Relaxed structures from a DFT study of interstitial Li at the perfect basal screw dislocation in AlN (P63mc)

They can include metastable forms and reference structures, such as a clean host or a free molecule. Learned potentials proposed many of the starting structures, and made any amorphous part.

The defect in the dipole's cell (Al288LiN288, charge -1), relaxed in r2SCAN:
577
Lattice="16.2484 -14.9327 1.5532 16.1962 14.9327 -1.5536 0 0 12.4276" pbc="T T T"
N 22.726 7.188 -0.682
Al 10.141 7.736 -0.558
Al 20.934 7.779 -0.5
N 20.938 9.677 -0.465
N 20.938 4.712 -0.418
Al 11.944 5.271 -0.383
N 11.938 7.16 -0.421
N 17.322 7.188 -0.381
Al 15.529 7.771 -0.359
Al 11.942 10.233 -0.412
Al 17.325 10.261 -0.353
N 15.533 4.692 -0.294
Al 17.324 5.292 -0.32
N 15.534 9.665 -0.345
N 17.327 12.157 -0.276
N 11.925 2.186 -0.176
N 17.317 2.206 -0.173
Al 15.529 2.794 -0.161
Al 15.534 12.745 -0.235
Al 17.363 0.309 0.035
N 15.571 -0.29 0.085
N 21.005 -0.304 0.115
Al 11.957 0.286 0.14
Al 15.566 -2.189 0.244
N 3.776 2.204 0.195
Al 29.073 2.8 0.209
N 11.964 -2.797 0.341
N 10.2 -0.309 0.338
Al 20.994 -2.208 0.379
Al 22.786 0.316 0.401
N 25.444 2.189 0.375
Al 10.178 -2.195 0.489
Al 7.441 2.788 0.531
N 10.166 -5.265 0.61
N 7.438 4.68 0.6
Al 25.457 5.284 0.589
Al 22.766 -4.716 0.701
N 22.749 -2.846 0.748
Al 23.647 7.778 0.843
Al 6.537 -4.67 0.915
Al 23.688 2.815 0.943
N 23.667 4.709 0.918
N 26.405 -5.316 1.003
N 6.522 -2.769 0.953
Al 9.227 5.259 0.97
N 9.219 7.15 0.975
Al 20.02 5.299 1.131
N 20.018 7.196 1.064
Al 12.834 7.762 1.141
N 12.843 9.651 1.149
Al 20.024 10.262 1.105
Al 4.732 -2.197 1.171
Al 26.427 -2.21 1.152
N 9.178 2.182 1.234
N 12.842 4.682 1.196
N 18.225 4.706 1.237
Al 14.631 5.283 1.244
N 14.629 7.177 1.194
Al 18.224 7.779 1.163
N 18.229 9.674 1.189
Al 14.63 10.255 1.212
N 28.212 -2.811 1.254
Al 6.481 0.325 1.309
N 19.994 2.208 1.283
N 14.638 12.149 1.303
Al 18.227 12.746 1.285
N 4.721 -0.299 1.381
N 26.48 -0.327 1.375
N 14.617 2.196 1.405
Al 12.832 2.789 1.363
Al 18.215 2.805 1.355
N 31.792 -0.29 1.477
Al 1.127 0.308 1.482
Al 28.213 0.297 1.48
N 18.251 -0.286 1.62
Al 14.646 0.297 1.615
Al 20.039 0.315 1.593
N 14.668 -12.728 1.694
Al 18.243 -12.131 1.711
N 12.87 -0.303 1.705
N 18.257 -10.233 1.849
N 14.659 -2.787 1.812
Al 18.26 -2.187 1.811
N 28.171 2.204 1.754
Al 4.683 2.81 1.792
N 12.881 -10.235 1.922
Al 14.669 -9.646 1.859
Al 20.049 -9.64 1.941
N 14.663 -7.75 1.915
Al 18.257 -7.158 1.935
N 18.26 -5.265 1.916
Al 14.662 -4.681 1.905
N 20.045 -2.778 1.927
Al 12.869 -2.198 1.865
Al 9.222 0.268 1.887
Al 26.384 2.8 1.916
N 20.049 -7.751 2.031
Al 12.866 -7.165 1.982
N 12.869 -5.271 1.988
Al 20.057 -4.673 2.001
N 6.437 2.175 1.951
N 9.239 -2.773 2.088
N 23.757 -0.314 2.119
N 26.384 4.699 2.103
Al 6.506 5.27 2.146
N 9.245 -7.746 2.157
Al 9.252 -4.673 2.178
Al 23.677 -7.183 2.277
N 23.689 -5.293 2.272
Al 23.69 -2.188 2.284
N 7.458 -5.252 2.443
N 22.722 7.203 2.414
Al 25.479 -4.695 2.526
Al 7.456 -2.189 2.495
Al 22.724 5.307 2.468
Al 10.131 7.759 2.543
N 25.473 -2.802 2.647
N 22.657 2.197 2.572
N 10.154 4.673 2.567
Al 20.928 7.785 2.599
N 20.936 9.681 2.638
N 3.821 -2.775 2.726
N 7.505 -0.295 2.711
N 20.924 4.727 2.685
Al 11.939 5.278 2.725
N 11.928 7.171 2.686
N 17.319 7.192 2.723
Al 15.525 7.775 2.746
Al 11.929 10.247 2.693
Al 29.092 -2.192 2.834
Al 10.15 2.789 2.778
Al 20.9 2.826 2.792
N 15.524 4.695 2.81
Al 17.314 5.297 2.779
N 15.532 9.668 2.761
Al 17.324 10.263 2.752
N 17.325 12.159 2.83
Al 25.435 0.272 2.89
N 11.925 2.186 2.932
N 17.29 2.208 2.922
Al 15.51 2.799 2.94
Al 15.531 12.748 2.87
N 2.031 -0.288 3.008
N 29.112 -0.296 3.015
Al 3.811 0.314 2.986
Al 17.307 0.31 3.127
Al 30.882 0.305 3.05
N 17.35 -12.727 3.244
N 15.533 -0.295 3.184
N 20.924 -0.282 3.211
Al 11.958 0.286 3.248
Al 15.561 -12.134 3.263
Al 15.556 -2.192 3.349
N 3.777 2.204 3.304
Al 29.064 2.8 3.319
N 15.568 -10.236 3.4
Al 17.358 -9.643 3.411
N 11.965 -2.795 3.449
N 17.344 -2.785 3.367
N 10.2 -0.309 3.446
Al 22.681 0.371 3.367
N 25.397 2.209 3.444
N 20.957 -10.227 3.495
Al 11.973 -9.645 3.499
N 11.959 -7.746 3.543
N 17.356 -7.749 3.48
Al 15.561 -7.162 3.469
N 15.561 -5.268 3.462
Al 11.964 -4.687 3.548
Al 17.356 -4.677 3.457
Al 20.954 -2.19 3.49
Al 20.963 -7.165 3.601
N 20.969 -5.274 3.572
Al 10.178 -2.194 3.597
Al 7.442 2.788 3.639
Al 10.163 -7.157 3.693
N 10.167 -5.259 3.716
N 7.439 4.68 3.708
Al 25.456 5.3 3.688
N 22.754 -7.768 3.801
Al 22.76 -4.67 3.788
N 22.732 -2.777 3.803
Al 6.536 -4.667 4.023
Al 23.647 2.873 3.978
N 23.665 4.753 3.99
Al 23.642 7.774 3.952
N 26.386 -5.28 4.096
N 6.523 -2.768 4.06
Al 9.224 5.268 4.073
N 9.212 7.163 4.074
Al 26.39 -2.178 4.245
Al 19.998 5.324 4.228
N 20.01 7.213 4.164
Al 12.832 7.769 4.246
N 12.839 9.659 4.248
Al 20.023 10.261 4.212
Al 4.733 -2.196 4.279
N 9.178 2.181 4.343
N 12.841 4.684 4.302
N 18.206 4.718 4.338
N 14.627 7.181 4.3
Al 18.217 7.786 4.269
N 18.226 9.679 4.295
Al 14.627 10.259 4.316
N 28.181 -2.793 4.354
N 26.407 -0.294 4.436
Al 6.483 0.324 4.416
N 19.936 2.227 4.366
Al 14.63 5.286 4.352
N 14.63 12.154 4.405
Al 18.227 12.746 4.39
N 4.723 -0.299 4.488
N 14.619 2.198 4.518
Al 12.832 2.791 4.472
Al 18.172 2.821 4.45
N 31.786 -0.288 4.581
Al 1.123 0.309 4.588
Al 19.915 0.331 4.646
Al 28.166 0.301 4.573
N 18.165 -0.295 4.699
Al 14.644 0.296 4.73
N 14.661 -12.727 4.802
Al 18.245 -12.129 4.821
N 12.868 -0.302 4.817
N 14.658 -2.786 4.923
Al 18.243 -2.192 4.913
N 28.14 2.206 4.852
Al 4.685 2.811 4.899
N 12.876 -10.235 5.031
N 18.26 -10.23 4.959
Al 14.666 -9.647 4.968
Al 20.051 -9.634 5.049
N 14.661 -7.75 5.023
Al 18.254 -7.161 5.044
N 18.253 -5.27 5.024
Al 14.661 -4.681 5.014
N 20.023 -2.806 5.021
Al 12.867 -2.197 4.974
Al 9.224 0.269 4.996
Al 26.347 2.799 5.008
N 20.051 -7.742 5.14
Al 12.864 -7.165 5.091
N 12.868 -5.271 5.097
Al 20.051 -4.684 5.102
N 23.701 -0.269 5.064
N 6.437 2.175 5.059
N 9.24 -2.774 5.196
N 26.367 4.695 5.203
N 9.247 -7.734 5.261
Al 9.25 -4.676 5.287
Al 6.507 5.276 5.25
Al 23.67 -7.159 5.381
N 23.675 -5.257 5.372
Al 23.661 -2.145 5.368
N 22.589 2.362 5.506
N 22.719 7.193 5.522
N 7.455 -5.254 5.55
Al 25.469 -4.666 5.631
Al 7.456 -2.19 5.603
Al 22.714 5.286 5.572
Al 10.133 7.757 5.639
N 25.449 -2.766 5.75
N 10.153 4.677 5.671
Al 20.927 7.779 5.707
N 20.935 9.678 5.745
N 3.821 -2.776 5.832
N 7.506 -0.295 5.819
N 20.889 4.773 5.784
Al 11.941 5.278 5.831
N 11.929 7.17 5.79
N 17.32 7.196 5.832
Al 11.931 10.251 5.796
Al 29.082 -2.185 5.932
Al 10.15 2.792 5.885
Al 20.84 2.894 5.851
N 15.527 4.695 5.917
Al 17.315 5.301 5.892
Al 15.526 7.777 5.853
N 15.532 9.67 5.865
Al 17.323 10.265 5.859
N 17.324 12.16 5.934
Al 25.379 0.3 5.992
N 11.926 2.187 6.042
N 17.302 2.21 6.043
Al 15.531 12.749 5.972
N 2.031 -0.288 6.112
N 29.091 -0.29 6.101
Al 3.81 0.314 6.092
Al 30.868 0.305 6.15
Al 22.446 0.53 6.126
Al 15.516 2.798 6.055
N 20.756 -0.325 6.17
N 15.54 -0.293 6.304
Al 17.319 0.308 6.254
N 17.346 -12.726 6.351
Al 15.555 -12.134 6.37
Al 11.96 0.287 6.359
N 3.777 2.204 6.409
Al 29.045 2.796 6.42
N 15.565 -10.237 6.508
Al 17.356 -9.642 6.519
N 17.344 -2.778 6.482
Al 15.555 -2.19 6.46
N 25.365 2.203 6.54
N 20.959 -10.225 6.602
Al 11.961 -9.649 6.606
N 17.354 -7.749 6.59
Al 15.559 -7.162 6.578
N 15.561 -5.267 6.571
Al 17.355 -4.674 6.566
N 11.965 -2.796 6.559
Al 20.94 -2.179 6.566
N 10.202 -0.309 6.556
N 11.955 -7.75 6.651
Al 20.966 -7.152 6.71
N 20.973 -5.254 6.683
Al 11.962 -4.688 6.658
Al 10.178 -2.195 6.706
Al 7.441 2.789 6.744
Al 10.158 -7.162 6.805
N 10.165 -5.263 6.827
N 7.438 4.682 6.812
Al 25.43 5.272 6.798
N 22.755 -7.76 6.904
Al 22.764 -4.63 6.9
N 22.746 -2.714 6.933
Al 6.535 -4.672 7.132
Al 23.581 2.778 7.064
N 23.644 4.702 7.093
Al 23.637 7.757 7.062
N 26.391 -5.287 7.183
N 6.522 -2.771 7.168
Al 9.223 5.268 7.178
N 9.213 7.164 7.177
N 20.011 7.22 7.28
Al 12.836 7.764 7.35
N 12.844 9.654 7.349
Al 20.025 10.254 7.321
Al 4.732 -2.198 7.387
Al 26.389 -2.175 7.358
N 9.178 2.182 7.449
N 12.846 4.682 7.407
N 18.214 4.715 7.448
Al 20 5.334 7.351
N 14.631 7.178 7.407
Al 18.219 7.788 7.379
N 18.224 9.681 7.402
Al 14.631 10.257 7.422
N 28.187 -2.789 7.455
N 26.393 -0.287 7.533
Al 6.482 0.324 7.523
N 19.995 2.24 7.484
Al 14.635 5.284 7.461
N 14.639 12.151 7.509
Al 18.227 12.744 7.496
N 4.723 -0.3 7.595
N 14.625 2.198 7.631
Al 12.837 2.789 7.58
Al 18.206 2.815 7.567
N 31.784 -0.287 7.677
Al 1.122 0.308 7.691
Al 28.159 0.299 7.669
N 18.229 -0.28 7.83
Al 14.653 0.298 7.847
Al 20.01 0.329 7.754
N 14.647 -12.726 7.905
Al 18.244 -12.128 7.927
N 12.875 -0.301 7.928
N 14.661 -2.784 8.035
Al 18.249 -2.179 8.023
N 28.128 2.204 7.958
Al 4.684 2.81 8.004
N 12.867 -10.239 8.135
N 18.26 -10.231 8.065
Al 14.659 -9.648 8.074
N 14.658 -7.751 8.13
Al 18.256 -7.156 8.15
N 18.257 -5.263 8.131
Al 14.661 -4.68 8.122
N 20.032 -2.779 8.13
Al 12.869 -2.197 8.084
Al 9.223 0.269 8.102
Al 26.322 2.781 8.123
Al 20.05 -9.633 8.154
N 20.051 -7.74 8.244
Al 12.861 -7.168 8.198
N 12.868 -5.273 8.205
Al 20.053 -4.673 8.211
N 6.437 2.176 8.164
N 9.238 -2.777 8.304
N 26.356 4.683 8.313
N 9.239 -7.752 8.369
Al 9.247 -4.68 8.395
Al 6.506 5.274 8.355
Al 23.669 -7.157 8.483
N 23.679 -5.253 8.478
Al 22.6 0.615 8.49
Al 23.749 -2.21 8.579
N 22.728 7.162 8.637
N 7.453 -5.264 8.659
Al 25.497 -4.711 8.74
Al 7.455 -2.19 8.71
Al 22.735 5.23 8.698
Al 10.142 7.735 8.75
N 22.668 2.442 8.804
N 10.155 4.677 8.776
Al 20.938 7.765 8.821
N 3.821 -2.78 8.94
N 25.525 -2.849 8.869
N 23.934 -0.454 8.906
N 7.505 -0.295 8.926
N 20.898 4.765 8.9
Al 11.945 5.271 8.938
N 11.939 7.16 8.897
N 17.324 7.191 8.941
N 20.939 9.669 8.855
Al 11.946 10.235 8.904
Al 29.092 -2.19 9.036
Al 10.15 2.791 8.99
Al 20.883 2.883 9.01
N 15.534 4.693 9.027
Al 17.325 5.295 9.004
Al 15.529 7.773 8.961
N 15.532 9.667 8.973
Al 17.324 10.264 8.968
N 17.326 12.159 9.043
N 11.926 2.187 9.147
Al 15.532 12.746 9.08
N 2.029 -0.289 9.216
N 29.106 -0.292 9.197
Al 3.809 0.313 9.197
Al 25.52 0.27 9.24
Al 30.878 0.305 9.249
N 17.324 2.212 9.156
Al 15.532 2.796 9.164
N 21.001 -0.267 9.348
N 15.568 -0.289 9.415
Al 17.359 0.313 9.373
N 17.344 -12.727 9.455
Al 15.552 -12.134 9.471
Al 11.96 0.287 9.465
N 3.776 2.204 9.515
Al 29.051 2.797 9.52
N 15.564 -10.237 9.611
Al 17.355 -9.642 9.624
N 17.356 -2.772 9.593
Al 15.565 -2.187 9.569
N 20.958 -10.226 9.707
Al 11.95 -9.656 9.711
N 17.355 -7.748 9.695
Al 15.56 -7.161 9.683
N 15.565 -5.265 9.677
Al 17.359 -4.669 9.674
N 11.964 -2.797 9.665
Al 20.959 -2.201 9.668
N 10.202 -0.31 9.662
N 25.431 2.187 9.711
N 11.951 -7.754 9.757
Al 20.962 -7.157 9.816
N 20.969 -5.261 9.789
Al 11.961 -4.69 9.763
Al 10.178 -2.196 9.812
Al 7.441 2.789 9.85
Al 10.154 -7.17 9.909
N 10.164 -5.268 9.932
N 7.438 4.682 9.919
Al 25.445 5.268 9.919
N 22.754 -7.762 10.007
Al 22.765 -4.666 10.024
N 22.745 -2.773 10.095
Al 6.535 -4.674 10.238
Al 23.643 7.757 10.163
N 26.411 -5.319 10.299
N 6.522 -2.772 10.275
Al 23.661 2.754 10.306
N 23.67 4.695 10.263
Al 9.226 5.261 10.288
N 9.221 7.155 10.291
Li 22.81 -0.634 10.394
N 20.018 7.206 10.396
Al 20.026 10.256 10.426
Al 4.732 -2.198 10.493
Al 26.428 -2.214 10.473
N 12.847 4.68 10.516
Al 20.018 5.314 10.47
N 14.633 7.175 10.515
Al 12.838 7.757 10.46
Al 18.224 7.781 10.487
N 12.846 9.646 10.465
N 18.227 9.676 10.51
Al 14.633 10.253 10.532
N 28.222 -2.812 10.566
Al 6.481 0.325 10.629
N 9.177 2.182 10.554
N 20.017 2.226 10.609
N 18.228 4.708 10.562
Al 14.637 5.281 10.568
N 14.646 12.146 10.622
Al 18.227 12.744 10.605
N 4.721 -0.3 10.701
N 26.523 -0.334 10.705
N 14.627 2.197 10.733
Al 12.839 2.788 10.685
Al 18.23 2.807 10.685
N 31.786 -0.288 10.786
Al 1.124 0.306 10.797
Al 28.237 0.298 10.798
N 18.297 -0.275 10.94
Al 14.658 0.298 10.948
Al 20.109 0.334 10.895
N 14.652 -12.727 11.008
Al 18.243 -12.13 11.031
N 12.879 -0.301 11.032
N 14.662 -2.784 11.138
Al 18.271 -2.176 11.134
N 28.174 2.202 11.077
Al 4.683 2.809 11.111
N 12.868 -10.237 11.238
N 18.258 -10.233 11.17
Al 14.66 -9.648 11.177
N 14.659 -7.751 11.235
N 18.262 -5.262 11.237
Al 14.662 -4.68 11.227
N 20.052 -2.771 11.246
Al 12.871 -2.198 11.188
Al 9.221 0.269 11.207
Al 26.382 2.79 11.247
Al 20.049 -9.638 11.26
N 20.05 -7.747 11.349
Al 12.862 -7.168 11.302
Al 18.257 -7.156 11.256
N 12.869 -5.273 11.309
Al 20.058 -4.669 11.322
N 6.437 2.176 11.271
N 9.237 -2.777 11.409
N 26.384 4.69 11.431
N 9.246 -7.755 11.48
Al 9.248 -4.68 11.5
Al 6.506 5.269 11.464
Al 23.676 -7.18 11.59
N 23.696 -5.285 11.587
Al 23.803 -2.299 11.736
N 7.455 -5.265 11.764
Al 7.455 -2.189 11.816
N 23.962 -0.499 11.797
Al 22.738 5.284 11.804
Al 25.514 -4.748 11.85
N 10.155 4.673 11.886
N 25.566 -2.89 11.985
N 3.821 -2.779 12.046
N 7.504 -0.295 12.032
N 22.699 2.153 11.967
Al 10.15 2.789 12.096
Al 20.944 2.803 12.126
Al 29.1 -2.198 12.152
N 2.029 -0.289 12.325
N 29.132 -0.301 12.335
Al 25.538 0.238 12.273
Al 3.809 0.313 12.305
Al 30.895 0.304 12.369
N 17.346 -12.728 12.561
Al 15.555 -12.134 12.577
N 15.565 -10.236 12.716
Al 17.356 -9.643 12.729
N 17.357 -2.775 12.692
N 20.957 -10.227 12.814
Al 11.969 -9.649 12.821
N 17.356 -7.748 12.8
Al 15.561 -7.161 12.788
N 15.566 -5.266 12.782
Al 17.36 -4.671 12.779
N 11.958 -7.75 12.865
Al 20.958 -7.169 12.922
N 20.964 -5.277 12.895
Al 11.963 -4.689 12.868
Al 10.16 -7.165 13.014
N 22.754 -7.767 13.117
